First-principles data

With r2SCAN+rVV10//rev-vdW-DF2, we obtain for CH2C(C)CH* → CH2C(C)C* + H* on Ru(0001) (remark: the same calculation in rev-vdW-DF2 missed its lab check) an activation barrier from the adsorbed reactant of 0.72 eV.